Relaxed structures from a DFT study of Cd on Ga's site at the Sb core of the 90° Shockley partial in GaSb (F-43m)

They can include metastable forms and reference structures, such as a clean host or a free molecule. Learned potentials proposed many of the starting structures, and made any amorphous part.

The defect in the dipole's cell (CdGa287Sb288, charge -1), relaxed in r2SCAN:
576
Lattice="21.2393 -21.3152 0.0118 23.7565 21.3152 -0.032 0 0 17.3492" pbc="T T T"
Sb 22.124 -18.207 0.012
Ga 24.598 -17.311 0.011
Sb 24.489 -14.653 0.008
Sb 16.967 -14.643 0.019
Ga 19.473 -13.755 0.014
Ga 26.954 -13.719 0.002
Sb 11.874 -11.067 0.005
Sb 19.444 -11.089 0.01
Sb 26.92 -11.078 0
Ga 21.951 -10.208 0.005
Sb 29.428 -7.564 -0.004
Sb 21.982 -7.547 0.007
Ga 24.488 -6.658 0.002
Ga 31.92 -6.699 0.018
Ga 9.304 -6.615 0.016
Ga 16.984 -6.642 0
Sb 9.212 -3.951 0.018
Sb 24.604 -3.997 0.002
Sb 31.971 -4.05 0.019
Ga 4.15 -3.102 0.017
Ga 19.653 -3.106 0
Ga 27.113 -3.099 -0.007
Sb 20.007 -0.459 0.001
Ga 1.231 0.449 0.033
Sb 22.848 3.103 -0.003
Sb 15.516 3.235 -0.001
Ga 25.371 4.01 -0.004
Ga 17.994 4.056 0.002
Sb 33.11 6.599 0.027
Sb 18.067 6.688 0.006
Sb 25.5 6.666 -0.002
Ga 28.025 7.544 0.003
Ga 20.551 7.565 -0.002
Ga 35.639 7.562 0.009
Sb 13.126 10.184 -0.017
Sb 20.576 10.21 0.003
Sb 28.067 10.209 -0.001
Ga 15.609 11.049 0.027
Ga 23.064 11.106 -0.007
Ga 30.586 11.096 0.013
Sb 23.026 13.761 -0.011
Sb 30.558 13.767 -0.005
Ga 18.055 14.579 -0.013
Ga 25.518 14.655 -0.012
Sb 25.411 17.312 -0.019
Ga 20.41 18.173 -0.02
Sb 3.773 -0.447 0.098
Ga 8.601 0.431 0.077
Ga 33.033 3.896 0.081
Sb 15.584 13.684 0.07
Ga 34.472 -3.246 0.194
Ga 14.947 0.676 0.341
Sb 34.995 -0.672 0.713
Ga 12.659 0.663 1.338
Sb 37.65 -0.625 1.916
Sb 13.228 -3.857 2.002
Sb 11.879 3.155 2.022
Sb 30.628 -11.097 2.144
Ga 13.175 -6.545 2.094
Ga 15.857 -3.044 2.142
Sb 31.058 -0.528 2.121
Ga 26.271 0.46 2.095
Ga 42.51 0.475 2.135
Cd 36.869 3.819 2.143
Ga 7.034 4.055 2.12
Ga 14.288 4.148 2.133
Ga 9.417 7.591 2.096
Sb 21.656 17.281 2.15
Ga 24.122 18.195 2.147
Sb 18.382 -18.191 2.175
Ga 20.87 -17.301 2.18
Sb 20.748 -14.646 2.176
Sb 28.191 -14.621 2.152
Ga 15.633 -13.768 2.179
Ga 23.239 -13.761 2.173
Sb 15.665 -11.085 2.171
Sb 23.198 -11.105 2.17
Ga 33.127 -10.283 2.16
Ga 10.627 -10.154 2.193
Ga 18.181 -10.193 2.18
Ga 25.685 -10.209 2.171
Sb 33.117 -7.658 2.166
Sb 25.708 -7.558 2.17
Sb 10.634 -7.457 2.18
Sb 18.217 -7.523 2.187
Ga 20.742 -6.652 2.178
Ga 28.201 -6.682 2.161
Sb 5.457 -3.968 2.195
Sb 20.864 -3.991 2.184
Sb 28.287 -4.03 2.163
Ga 30.778 -3.176 2.186
Ga 38.006 -3.24 2.168
Ga 23.39 -3.092 2.168
Ga 7.964 -3.018 2.231
Sb 16.411 -0.429 2.244
Sb 23.722 -0.443 2.152
Ga 18.902 0.447 2.203
Ga 5.085 0.457 2.249
Sb 4.6 3.101 2.168
Sb 19.145 3.102 2.173
Sb 26.626 3.106 2.153
Ga 21.64 4.001 2.17
Ga 29.196 3.964 2.162
Sb 29.299 6.64 2.163
Sb 36.879 6.64 2.152
Sb 21.763 6.656 2.167
Sb 14.353 6.758 2.169
Ga 31.849 7.499 2.206
Ga 16.847 7.562 2.175
Ga 24.262 7.56 2.167
Sb 16.856 10.193 2.19
Sb 24.307 10.219 2.166
Sb 31.873 10.198 2.179
Ga 19.332 11.088 2.171
Ga 26.813 11.113 2.165
Sb 19.292 13.733 2.17
Sb 26.79 13.777 2.161
Ga 21.767 14.632 2.16
Ga 29.298 14.682 2.167
Sb 23.773 20.853 2.156
Ga 35.591 -6.806 2.279
Sb 34.164 2.955 2.298
Sb 35.567 -4.176 2.38
Sb 7.676 -0.355 2.414
Ga 33.481 0.422 2.6
Sb 12.669 -0.378 3.87
Ga 12.079 -2.972 4.226
Sb 41.245 -0.477 4.248
Ga 29.857 0.445 4.249
Ga 38.69 0.462 4.237
Ga 10.675 4.109 4.22
Sb 10.657 6.737 4.249
Sb 22.133 -18.204 4.347
Ga 24.606 -17.306 4.349
Sb 16.964 -14.657 4.331
Sb 24.481 -14.657 4.342
Ga 19.471 -13.767 4.341
Ga 26.958 -13.768 4.336
Sb 19.446 -11.102 4.34
Sb 26.906 -11.123 4.335
Ga 29.387 -10.254 4.319
Ga 14.394 -10.152 4.328
Ga 21.952 -10.218 4.34
Sb 21.987 -7.558 4.339
Sb 29.379 -7.623 4.33
Sb 14.411 -7.458 4.304
Ga 31.879 -6.85 4.334
Ga 24.487 -6.659 4.336
Sb 31.878 -4.236 4.331
Sb 24.603 -4.003 4.333
Ga 19.619 -3.084 4.35
Ga 27.106 -3.11 4.329
Sb 27.37 -0.456 4.307
Ga 1.249 0.458 4.326
Sb 15.436 3.101 4.276
Sb 22.862 3.104 4.335
Sb 8.209 3.229 4.322
Ga 17.921 3.984 4.335
Ga 25.387 4.005 4.326
Ga 40.854 3.99 4.332
Sb 18.036 6.638 4.342
Sb 25.516 6.669 4.329
Ga 20.524 7.532 4.334
Ga 35.643 7.543 4.317
Ga 13.129 7.602 4.335
Ga 28.042 7.558 4.327
Sb 13.12 10.224 4.341
Sb 20.562 10.183 4.333
Sb 28.092 10.233 4.328
Ga 23.049 11.09 4.335
Ga 30.617 11.143 4.337
Sb 23.014 13.745 4.33
Sb 30.623 13.833 4.328
Ga 18.055 14.602 4.346
Ga 25.504 14.64 4.326
Sb 25.388 17.296 4.317
Ga 20.417 18.193 4.316
Sb 11.875 -11.079 4.368
Ga 16.958 -6.604 4.353
Ga 9.389 -6.493 4.358
Sb 39.218 -4.067 4.359
Sb 17.045 -3.932 4.364
Sb 9.413 -3.783 4.36
Ga 4.116 -3.116 4.351
Sb 3.758 -0.458 4.35
Sb 19.986 -0.438 4.424
Ga 15.153 0.429 4.391
Ga 22.535 0.454 4.361
Sb 30.396 3.064 4.376
Sb 38.372 3.076 4.368
Sb 33.104 6.59 4.403
Ga 15.621 11.034 4.367
Sb 15.605 13.66 4.408
Ga 34.288 -3.286 4.545
Ga 33.011 3.887 4.463
Ga 8.791 0.662 4.689
Sb 33.788 -0.697 5.061
Ga 11.072 0.652 5.692
Sb 31.144 -0.675 6.264
Sb 37.66 -0.522 6.434
Ga 42.503 0.457 6.42
Sb 11.821 3.141 6.368
Ga 9.428 7.574 6.439
Sb 18.395 -18.203 6.521
Ga 20.881 -17.308 6.525
Sb 20.742 -14.652 6.513
Sb 28.189 -14.613 6.52
Ga 15.702 -13.752 6.501
Ga 23.236 -13.768 6.513
Sb 15.673 -11.077 6.491
Sb 23.19 -11.112 6.512
Sb 30.631 -11.105 6.486
Ga 33.117 -10.253 6.521
Ga 18.193 -10.201 6.506
Ga 25.679 -10.221 6.502
Ga 10.622 -10.15 6.53
Sb 25.696 -7.572 6.506
Sb 33.108 -7.628 6.531
Sb 10.631 -7.457 6.529
Sb 18.228 -7.537 6.503
Ga 20.751 -6.66 6.506
Ga 28.188 -6.712 6.501
Ga 13.17 -6.549 6.494
Sb 28.25 -4.069 6.504
Sb 5.431 -4.003 6.509
Sb 20.875 -4.002 6.503
Sb 13.216 -3.858 6.483
Ga 30.739 -3.275 6.481
Ga 37.961 -3.179 6.513
Ga 23.4 -3.102 6.504
Ga 7.924 -3.046 6.507
Sb 23.745 -0.454 6.519
Ga 26.25 0.476 6.499
Sb 4.6 3.114 6.508
Sb 19.121 3.092 6.508
Sb 26.597 3.119 6.513
Ga 14.304 4.005 6.461
Ga 21.631 3.987 6.5
Ga 29.142 4.004 6.509
Ga 37.079 3.97 6.526
Ga 7.045 4.067 6.519
Sb 21.757 6.647 6.503
Sb 36.95 6.647 6.487
Sb 14.33 6.655 6.483
Sb 29.282 6.668 6.508
Ga 16.816 7.526 6.51
Ga 24.261 7.544 6.498
Ga 31.827 7.539 6.533
Sb 16.844 10.167 6.533
Sb 24.303 10.204 6.5
Sb 31.863 10.224 6.516
Ga 19.326 11.059 6.502
Ga 26.81 11.094 6.497
Sb 19.3 13.704 6.498
Sb 26.778 13.756 6.492
Ga 21.766 14.639 6.497
Ga 29.283 14.653 6.491
Sb 21.661 17.295 6.49
Ga 24.131 18.205 6.488
Sb 23.808 20.866 6.466
Ga 35.595 -6.806 6.582
Sb 35.564 -4.179 6.65
Ga 15.809 -3.003 6.556
Sb 7.336 -0.431 6.612
Ga 4.856 0.452 6.557
Ga 18.672 0.451 6.583
Sb 34.532 3.069 6.62
Sb 16.07 -0.344 6.739
Ga 35.236 0.494 6.934
Sb 11.072 -0.409 8.201
Ga 38.898 0.432 8.547
Ga 30.137 0.451 8.546
Sb 14.444 -7.518 8.639
Ga 11.711 -3.001 8.552
Sb 27.549 -0.457 8.598
Sb 41.385 -0.468 8.622
Sb 30.474 3.093 8.635
Ga 10.69 4.089 8.556
Sb 10.649 6.715 8.606
Ga 13.133 7.556 8.648
Sb 22.14 -18.208 8.692
Ga 24.609 -17.308 8.688
Sb 24.491 -14.652 8.681
Sb 16.974 -14.643 8.68
Ga 19.483 -13.756 8.685
Ga 26.956 -13.718 8.676
Sb 11.881 -11.099 8.693
Sb 19.443 -11.091 8.682
Sb 26.921 -11.077 8.674
Ga 14.406 -10.198 8.665
Ga 21.951 -10.209 8.68
Ga 29.412 -10.208 8.654
Sb 29.427 -7.564 8.67
Sb 21.983 -7.548 8.682
Ga 24.49 -6.657 8.678
Ga 31.919 -6.701 8.692
Ga 9.303 -6.613 8.696
Ga 16.981 -6.648 8.675
Sb 31.966 -4.051 8.692
Sb 39.209 -4.108 8.656
Sb 17.102 -3.986 8.669
Sb 24.608 -3.996 8.678
Sb 9.211 -3.95 8.695
Ga 4.151 -3.103 8.693
Ga 19.652 -3.109 8.676
Ga 27.118 -3.097 8.67
Sb 20.005 -0.461 8.678
Ga 1.236 0.448 8.71
Ga 22.517 0.456 8.662
Sb 8.274 3.11 8.655
Sb 22.844 3.103 8.677
Sb 38.354 3.058 8.692
Sb 15.514 3.235 8.673
Ga 33.087 3.904 8.733
Ga 25.366 4.01 8.679
Ga 40.854 4.01 8.661
Ga 17.991 4.056 8.676
Sb 33.103 6.6 8.695
Sb 18.066 6.688 8.68
Sb 25.5 6.666 8.675
Ga 28.025 7.547 8.678
Ga 35.639 7.516 8.657
Ga 20.55 7.565 8.672
Sb 13.126 10.183 8.658
Sb 20.576 10.21 8.675
Sb 28.065 10.211 8.675
Ga 15.61 11.047 8.701
Ga 23.063 11.107 8.668
Ga 30.584 11.095 8.687
Sb 15.584 13.682 8.744
Sb 23.026 13.761 8.666
Sb 30.557 13.766 8.671
Ga 18.057 14.57 8.661
Ga 25.518 14.655 8.663
Sb 25.412 17.312 8.656
Ga 20.403 18.183 8.657
Sb 3.777 -0.448 8.775
Ga 8.602 0.432 8.751
Ga 34.467 -3.259 8.864
Ga 14.946 0.676 9.016
Sb 34.986 -0.68 9.366
Ga 12.658 0.664 10.013
Sb 37.625 -0.66 10.59
Sb 13.226 -3.86 10.677
Sb 11.878 3.155 10.697
Sb 28.193 -14.62 10.827
Ga 23.246 -13.757 10.847
Sb 15.65 -11.112 10.845
Sb 23.201 -11.101 10.845
Sb 30.628 -11.097 10.819
Ga 33.128 -10.286 10.835
Ga 25.69 -10.204 10.846
Sb 33.115 -7.661 10.841
Sb 25.715 -7.552 10.844
Ga 28.209 -6.672 10.837
Ga 13.174 -6.55 10.769
Sb 28.303 -4.016 10.838
Ga 38.003 -3.273 10.842
Ga 23.389 -3.095 10.843
Ga 15.855 -3.046 10.817
Sb 31.105 -0.496 10.799
Sb 23.725 -0.445 10.827
Ga 26.276 0.46 10.769
Ga 42.511 0.469 10.812
Sb 4.611 3.102 10.842
Sb 19.14 3.102 10.848
Sb 26.635 3.106 10.828
Ga 36.944 3.855 10.839
Ga 21.633 4.002 10.845
Ga 29.211 3.964 10.836
Ga 7.043 4.057 10.794
Ga 14.287 4.148 10.808
Sb 29.3 6.64 10.837
Sb 36.885 6.566 10.829
Sb 21.761 6.657 10.842
Sb 14.352 6.758 10.843
Ga 9.419 7.591 10.77
Ga 24.261 7.561 10.842
Sb 24.305 10.22 10.84
Ga 19.333 11.084 10.846
Ga 26.811 11.115 10.84
Sb 19.294 13.728 10.844
Sb 26.789 13.778 10.835
Ga 21.766 14.635 10.835
Ga 29.298 14.682 10.842
Sb 21.654 17.287 10.824
Ga 24.122 18.194 10.822
Sb 23.775 20.852 10.832
Sb 18.398 -18.194 10.85
Ga 20.887 -17.296 10.855
Sb 20.754 -14.643 10.85
Ga 15.66 -13.804 10.853
Ga 10.628 -10.166 10.868
Ga 18.174 -10.213 10.855
Sb 10.634 -7.465 10.855
Sb 18.21 -7.538 10.861
Ga 20.738 -6.66 10.853
Sb 5.459 -3.968 10.87
Sb 20.862 -3.996 10.859
Ga 30.797 -3.153 10.863
Ga 7.964 -3.015 10.905
Sb 16.409 -0.431 10.918
Ga 18.899 0.446 10.877
Ga 5.091 0.458 10.923
Ga 31.849 7.498 10.881
Ga 16.847 7.561 10.85
Sb 16.856 10.192 10.865
Sb 31.872 10.196 10.853
Ga 35.589 -6.813 10.953
Sb 34.29 3.01 10.969
Sb 35.558 -4.183 11.054
Sb 7.68 -0.353 11.089
Ga 33.555 0.444 11.29
Sb 12.668 -0.378 12.544
Ga 12.079 -2.972 12.899
Sb 41.227 -0.465 12.92
Ga 38.648 0.448 12.875
Ga 29.871 0.451 12.918
Ga 10.677 4.109 12.897
Sb 10.657 6.737 12.924
Sb 22.149 -18.204 13.016
Ga 24.619 -17.303 13.02
Sb 16.971 -14.657 13.02
Sb 24.485 -14.655 13.017
Ga 19.482 -13.767 13.018
Ga 26.961 -13.766 13.01
Sb 11.882 -11.11 13.03
Sb 19.446 -11.104 13.017
Sb 26.908 -11.12 13.009
Ga 29.389 -10.251 12.994
Ga 14.394 -10.163 13.005
Ga 21.953 -10.219 13.014
Sb 21.988 -7.559 13.014
Sb 29.382 -7.619 13.005
Sb 14.41 -7.467 12.977
Ga 31.882 -6.846 13.009
Ga 24.489 -6.658 13.011
Ga 16.956 -6.61 13.027
Ga 9.387 -6.491 13.028
Sb 31.881 -4.23 13.008
Sb 39.22 -4.079 13.033
Sb 24.607 -4.002 13.006
Sb 17.043 -3.937 13.037
Sb 9.412 -3.782 13.031
Ga 4.117 -3.117 13.025
Ga 19.616 -3.086 13.023
Ga 27.112 -3.107 13.003
Sb 3.763 -0.458 13.023
Sb 27.382 -0.453 12.978
Ga 1.255 0.457 12.998
Ga 22.532 0.453 13.032
Sb 15.433 3.1 12.951
Sb 22.859 3.104 13.006
Sb 30.437 3.065 13.035
Sb 38.324 3.092 12.977
Sb 8.211 3.23 13
Ga 17.918 3.985 13.01
Ga 25.384 4.006 12.994
Ga 40.851 3.996 12.98
Sb 18.035 6.638 13.017
Sb 25.516 6.67 13.002
Ga 20.524 7.532 13.01
Ga 35.64 7.5 13.02
Ga 13.129 7.601 13.011
Ga 28.042 7.56 13.001
Sb 13.12 10.223 13.016
Sb 20.561 10.183 13.01
Sb 28.09 10.234 13.001
Ga 15.621 11.033 13.042
Ga 23.048 11.09 13.009
Ga 30.615 11.141 13.012
Sb 23.014 13.745 13.003
Sb 30.623 13.832 13.002
Ga 18.057 14.592 13.021
Ga 25.504 14.64 13
Sb 25.389 17.295 12.991
Ga 20.411 18.2 12.988
Sb 19.984 -0.44 13.097
Ga 15.151 0.429 13.066
Sb 33.098 6.589 13.084
Sb 15.604 13.659 13.084
Ga 34.29 -3.282 13.222
Ga 33.072 3.89 13.158
Ga 8.792 0.663 13.365
Sb 33.804 -0.689 13.751
Ga 11.073 0.652 14.368
Sb 31.148 -0.669 14.939
Sb 11.821 3.141 15.045
Sb 37.657 -0.529 15.095
Ga 42.502 0.455 15.092
Ga 14.305 4.005 15.137
Ga 9.428 7.574 15.114
Sb 23.809 20.866 15.133
Sb 18.398 -18.204 15.174
Ga 20.883 -17.308 15.178
Sb 20.742 -14.652 15.193
Sb 28.189 -14.613 15.195
Ga 15.703 -13.751 15.191
Ga 23.236 -13.768 15.189
Sb 15.674 -11.076 15.17
Sb 23.191 -11.111 15.187
Sb 30.631 -11.105 15.16
Ga 33.117 -10.253 15.196
Ga 18.194 -10.2 15.184
Ga 25.679 -10.22 15.176
Ga 10.621 -10.149 15.189
Sb 25.697 -7.57 15.181
Sb 33.107 -7.628 15.206
Sb 10.631 -7.458 15.191
Sb 18.228 -7.536 15.177
Ga 20.751 -6.659 15.18
Ga 28.19 -6.71 15.176
Ga 13.17 -6.549 15.166
Sb 28.253 -4.067 15.179
Sb 5.431 -4.003 15.183
Sb 20.875 -4.001 15.176
Sb 13.216 -3.858 15.155
Ga 30.743 -3.27 15.158
Ga 37.96 -3.184 15.179
Ga 23.4 -3.101 15.176
Ga 7.924 -3.046 15.181
Ga 15.809 -3.003 15.229
Sb 23.744 -0.454 15.188
Ga 4.857 0.452 15.231
Ga 26.25 0.476 15.166
Sb 4.6 3.114 15.184
Sb 19.121 3.092 15.182
Sb 26.6 3.12 15.172
Ga 21.631 3.987 15.172
Ga 29.146 4.003 15.162
Ga 37.084 3.972 15.197
Ga 7.045 4.068 15.195
Sb 21.757 6.648 15.177
Sb 36.951 6.649 15.19
Sb 14.33 6.654 15.159
Sb 29.283 6.667 15.179
Ga 16.816 7.526 15.186
Ga 24.261 7.544 15.171
Ga 31.827 7.538 15.225
Sb 16.843 10.167 15.209
Sb 24.303 10.204 15.173
Sb 31.863 10.223 15.189
Ga 19.326 11.059 15.179
Ga 26.81 11.094 15.172
Sb 19.3 13.703 15.177
Sb 26.778 13.756 15.167
Ga 21.766 14.639 15.169
Ga 29.284 14.652 15.165
Sb 21.661 17.294 15.158
Ga 24.131 18.205 15.16
Ga 35.594 -6.805 15.258
Sb 35.562 -4.177 15.329
Sb 7.337 -0.431 15.286
Ga 18.671 0.451 15.256
Sb 34.537 3.073 15.332
Sb 16.069 -0.345 15.413
Ga 35.242 0.497 15.636
Sb 11.072 -0.41 16.876
Ga 11.711 -3.002 17.226
Ga 30.119 0.45 17.218
Ga 38.928 0.428 17.181
Ga 10.688 4.088 17.232
Ga 14.406 -10.187 17.343
Ga 29.412 -10.209 17.329
Sb 14.446 -7.509 17.312
Sb 39.207 -4.098 17.332
Sb 17.104 -3.981 17.343
Sb 27.536 -0.459 17.268
Sb 41.4 -0.485 17.293
Ga 22.519 0.457 17.333
Sb 38.413 3.026 17.293
Sb 8.272 3.109 17.333
Sb 30.438 3.092 17.297
Ga 40.861 4.005 17.306
Sb 10.649 6.715 17.282
Ga 13.133 7.557 17.323
